## Mg6PdBi2 (space group P-62m)
DFT-r2SCAN results
imaginary dielectric function ε2 (interband only) at 0.5 eV: 18
imaginary dielectric function ε2 (interband only) at 0.75 eV: 13
imaginary dielectric function ε2 (interband only) at 1 eV: 21
imaginary dielectric function ε2 (interband only) at 1.25 eV: 25
imaginary dielectric function ε2 (interband only) at 1.5 eV: 22
imaginary dielectric function ε2 (interband only) at 2 eV: 24

## intermetallic NdAuSn (space group P63mc, hexagonal)
DFT-r2SCAN results
imaginary dielectric function ε2 (interband only) at 3 eV: 14
imaginary dielectric function ε2 (interband only) at 5 eV: 7.6

## intermetallic LaAuGaAl2 (space group Imm2, orthorhombic)
DFT-r2SCAN results
imaginary dielectric function ε2 (interband only) at 0.5 eV: 25
imaginary dielectric function ε2 (interband only) at 0.75 eV: 45
imaginary dielectric function ε2 (interband only) at 1 eV: 38
imaginary dielectric function ε2 (interband only) at 1.25 eV: 33
imaginary dielectric function ε2 (interband only) at 1.5 eV: 32
imaginary dielectric function ε2 (interband only) at 2 eV: 24

## SrNi4Ge4 (strontium nickel germanide) (space group I4/m, tetragonal)
DFT-r2SCAN results
imaginary dielectric function ε2 (interband only) at 3 eV: 12
imaginary dielectric function ε2 (interband only) at 5 eV: 9.4